the surface reaction C6H6(ads) + O(ads) → cyclo[CCHCHCHCHCH](ads) + OH(ads) on Ru(0001) was studied in RPBE//rev-vdW-DF2 (remark: not checked against measurements), where its reaction energy (each species adsorbed separately) equals 1.01 eV.
the reaction H2* + O* → OH* + H* on Mo(110) precovered with 8.0 O per nm² (1.12 nm² cell) was studied in rev-vdW-DF2 (remark: not checked against measurements), where its reaction energy (each species adsorbed separately) equals -0.21 eV.